Calculations on electron carriers in Cu3PO4 (cuprous phosphate) [I-42m] with r2SCAN + SOC (remark: The undoped crystal's own electrons and holes change the coefficient by 10 μV/K or more up to 10²⁰ per cm³ at 300 K, up to 10²⁰ at 600 K and up to 10²⁰ at 900 K, and the second set's often at heavier doping and lower temperature too. Those values hang on the overlap, and on giving electrons and holes the same relaxation time. r2SCAN can close a real gap. HSE06 gives these bands a gap of 1.26 eV) yield a largest ratio of power factor to scattering time at 300 K of 1.6 ×10¹⁰ W/(m K² s), a largest ratio of power factor to scattering time at 600 K of 5.4 ×10¹⁰ W/(m K² s) and a largest ratio of power factor to scattering time at 900 K of 11 ×10¹⁰ W/(m K² s). Calculations on electron carriers in SnGe4O9 [C2] with r2SCAN + SOC yield a S (300 K, doping 1e+18 cm⁻³) of -606 μV K⁻¹, a S (300 K, doping 1e+19 cm⁻³) of -410 μV K⁻¹, a S (300 K, doping 1e+20 cm⁻³) of -231 μV K⁻¹ and a S (300 K, doping 1e+21 cm⁻³) of -98 μV K⁻¹. Calculations on Er2CuS2O14Te2 [P-1] (at 300 K) with DFT (r2SCAN) yield a 50% thermal conductivity accumulation frequency of 45 cm-1 and a 90% thermal conductivity accumulation frequency of 199 cm-1. Calculations on CrP2Se6 [R3] (at 600 K) with r2SCAN+rVV10 yield a median group velocity of heat-carrying phonons along the direction of lowest thermal conductivity of 1.2 km s⁻¹ and a κ-weighted median phonon lifetime for transport along the least conductive direction of 18 ps. Calculations on InCuSiTe4 [I-4] with r2SCAN and r2SCAN+rVV10 (remark: signs depend on the cell's orientation) yield an electro-optical coefficient r41 of -5.14 pm/V, an electro-optical coefficient r63 of -4.51 pm/V, an electro-optical coefficient r51 of -2.28 pm/V and an electro-optical coefficient r13 of -2.19 pm/V. With r2SCAN+U, we obtain for VY3O6 [Cmc21] (at 600 K) a κ_lat of 2.6 W m⁻¹ K⁻¹, a κ_L (isotopically pure) of 2.6 W m⁻¹ K⁻¹, a phonon thermal conductivity κ_ph in grains of size 100 nm of 2.2 W m⁻¹ K⁻¹, a lattice thermal diffusivity α_L of 0.88 mm²/s, a C_V of 2.95 MJ/(m³ K) and a heat-capacity-weighted anharmonic phonon linewidth as a percentage of frequency of 5.0. With DFT (r2SCAN), we obtain for MgSc2Ge2 [P4/mbm] a ρ (I ∥ a) at 300 K of 37 uOhm cm and a c-axis resistivity at 300 K of 22 uOhm cm. Calculations on Al4Sb3As [P-43m] with DFT (r2SCAN) yield a hole Fröhlich polaron binding energy of 7 meV and an electron Fröhlich polaron binding energy of 5 meV.